r²SCAN predicts that Mg3Ni4In2 (P-3m1, no. 164) has a Mg–Ni nearest-neighbor distance of 2.59 Å and a Ni–In nearest-neighbor distance of 2.61 Å.
r2SCAN+U gives PaRuV2O8 (Cmmm, no. 65) a V–O nearest-neighbor distance of 1.88 Å, a Ru–O nearest-neighbor distance of 2.01 Å and a Pa–O nearest-neighbor distance of 2.11 Å.
r2SCAN+rVV10 predicts that Rb3Pr3P4S16 (P-1, no. 2) has a P–S nearest-neighbor distance of 2.01 Å, a Pr–S nearest-neighbor distance of 2.84 Å and a Rb–S nearest-neighbor distance of 3.29 Å.
r²SCAN predicts that NiInHfSe3 (Cmcm, no. 63) has a Ni–Se nearest-neighbor distance of 2.38 Å, a Hf–Se nearest-neighbor distance of 2.69 Å and an In–Se nearest-neighbor distance of 3.20 Å.
r2SCAN+U gives BaCo(PO4)2 (R-3, no. 148) a P–O nearest-neighbor distance of 1.52 Å, a Co–O nearest-neighbor distance of 1.87 Å and a Ba–O nearest-neighbor distance of 2.81 Å.
r2SCAN+rVV10 gives C9H11N3O2S (Cc, no. 9) a H–O nearest-neighbor distance of 0.99 Å, a H–N nearest-neighbor distance of 1.01 Å, a C–H nearest-neighbor distance of 1.08 Å, a C–N nearest-neighbor distance of 1.30 Å, a C–O nearest-neighbor distance of 1.35 Å and a shortest C–C distance of 1.37 Å.
r²SCAN predicts that Ac2Fe2Si2C (C2/m, no. 12) has a Fe–C nearest-neighbor distance of 1.82 Å, a Fe–Si nearest-neighbor distance of 2.35 Å and an Ac–C nearest-neighbor distance of 2.83 Å.
r²SCAN predicts that Rb3(O2)F5 (Cc) has a shortest O–O distance of 1.20 Å, a shortest F–F distance of 1.97 Å and a Rb–F nearest-neighbor distance of 2.69 Å.